{"compound": "V2CAs MAX phase(10-10) surface", "system": "outermost layer As (out of V2As), subsurface 2 V (out of V2As) and 2 C", "method": "r2SCAN meta-GGA", "direction-averaged surface stress (tensile positive) [N/m]": 2.3}
{"compound": "Ag2SiS3", "space_group": "Cc", "system": "(010) surface, ending in S over SiS", "method": "r2SCAN meta-GGA", "direction-averaged surface stress (tensile positive) [N/m]": 0.7}
{"compound": "TmIr3B2(11-21) surface", "space_group": "P6/mmm", "system": "outermost layer a half-occupied layer of Ir, subsurface TmIr2B2", "method": "r2SCAN meta-GGA", "direction-averaged surface stress (tensile positive) [N/m]": 4.2}
{"compound": "LaScGa2Al2(10-11) surface", "space_group": "P-3m1", "system": "outermost layer a half-occupied layer of Sc, subsurface Ga", "method": "r2SCAN meta-GGA", "direction-averaged surface stress (tensile positive) [N/m]": 0.8}
{"compound": "PrAuSn(10-12) surface", "space_group": "P63/mmc", "system": "outermost layer AuSn, subsurface 2 Pr", "method": "r2SCAN meta-GGA", "direction-averaged surface stress (tensile positive) [N/m]": 1.0}
{"compound": "B33 ZrNi", "space_group": "Cmcm", "system": "(021) surface, ending in Ni over Zr", "method": "r2SCAN meta-GGA", "direction-averaged surface stress (tensile positive) [N/m]": 0.7}
{"compound": "Bi2FeSbO8(001) surface", "space_group": "Cmmm", "system": "outermost layer a half-occupied layer of FeO2, subsurface Bi", "method": "r2SCAN meta-GGA", "direction-averaged surface stress (tensile positive) [N/m]": 0.4}
{"compound": "YCuSe2(201) surface", "space_group": "C2/m", "system": "outermost layer CuSe, subsurface Y", "method": "r2SCAN meta-GGA", "direction-averaged surface stress (tensile positive) [N/m]": 0.1}
{"compound": "CaHgPb(10-10) surface", "space_group": "P63/mmc", "system": "outermost layer a half-occupied layer of Ca, subsurface HgPb", "method": "r2SCAN meta-GGA", "direction-averaged surface stress (tensile positive) [N/m]": 0.2}
{"compound": "Nb2PdSe2S4(40-1) surface", "space_group": "C2/m", "system": "outermost layer S, subsurface S, Nb, Se and Pd", "method": "r²SCAN+rVV10", "direction-averaged surface stress (tensile positive) [N/m]": 0.4}
{"compound": "Ba2Cu(OH)6", "space_group": "P21/c", "system": "(10-1) surface, ending in H over O", "method": "r2SCAN meta-GGA", "direction-averaged surface stress (tensile positive) [N/m]": 0.0}
{"compound": "Ba5CrN5(001) surface", "space_group": "C2/m", "system": "outermost layer Ba, subsurface N", "method": "r²SCAN+rVV10", "direction-averaged surface stress (tensile positive) [N/m]": 0.0}
{"compound": "C12H8Hg2I4N6(100) surface", "space_group": "P-1", "system": "outermost layer I, subsurface H, CH, CH, C, N and Hg", "method": "r²SCAN+rVV10", "direction-averaged surface stress (tensile positive) [N/m]": 0.0}
{"compound": "Mn2As(101) surface", "space_group": "P4/nmm", "system": "outermost layer As, subsurface Mn", "method": "r2SCAN meta-GGA", "direction-averaged surface stress (tensile positive) [N/m]": 1.4}
{"compound": "tetragonal LaC2", "space_group": "I4/mmm", "system": "(101) surface, ending in half a plane of La over C", "method": "r2SCAN meta-GGA", "direction-averaged surface stress (tensile positive) [N/m]": 0.1}
{"compound": "Cu2BeSiSe4", "space_group": "I-42m", "system": "(101) surface, ending in half a plane of Be over Se", "method": "r2SCAN meta-GGA", "direction-averaged surface stress (tensile positive) [N/m]": -0.3}
{"compound": "Hf2Pd2InSb(001) surface", "space_group": "I-42d", "system": "outermost layer a half-occupied layer of Pd, subsurface Hf2InSb", "method": "r2SCAN meta-GGA", "direction-averaged surface stress (tensile positive) [N/m]": 1.7}
{"compound": "BaZnPF", "space_group": "P4/nmm", "system": "(100) surface, ending in BaZnPF over BaZnPF", "method": "r2SCAN meta-GGA", "direction-averaged surface stress (tensile positive) [N/m]": 0.1}
{"compound": "monoclinic BaBiO3(20-1) surface", "space_group": "C2/m", "system": "outermost layer a half-occupied layer of Bi, subsurface 2 O", "method": "r2SCAN meta-GGA", "direction-averaged surface stress (tensile positive) [N/m]": 0.9}
{"compound": "PtSnTe(110) surface", "space_group": "P213", "system": "outermost layer a half-occupied layer of Te, subsurface Pt2SnTe", "method": "r2SCAN meta-GGA", "direction-averaged surface stress (tensile positive) [N/m]": 0.9}
{"compound": "V3(P2S6)2(101) surface", "space_group": "C2", "system": "outermost layer a half-occupied layer of S, subsurface 2 P, a half-occupied layer of S and V3S8", "method": "r²SCAN+rVV10", "direction-averaged surface stress (tensile positive) [N/m]": 0.6}
{"compound": "VCoP", "space_group": "Pnma", "system": "(001) surface, ending in V over P", "method": "r2SCAN meta-GGA", "direction-averaged surface stress (tensile positive) [N/m]": 1.5}
{"compound": "C15 EuPt2(110) surface", "system": "outermost layer a half-occupied layer of Pt, subsurface EuPt", "method": "r2SCAN meta-GGA", "direction-averaged surface stress (tensile positive) [N/m]": 0.8}
{"compound": "Ti2MoC2(20-1) surface", "space_group": "C2/m", "system": "outermost layer Mo, subsurface Ti2C2", "method": "r2SCAN meta-GGA", "direction-averaged surface stress (tensile positive) [N/m]": 1.8}